With rev-vdW-DF2, we obtain for CH3OH* dissociation to CH3O* + H* at the (110) surface of molybdenum a transition-state O–H bond length for the bond being broken of 1.18 Å, a ν‡ (magnitude of the imaginary frequency, fixed slab) of 1087 cm⁻¹, a net QTAIM charge on the adsorbate in the transition state of -0.36 e and a zero-point energy correction to the forward activation energy of -0.18 eV.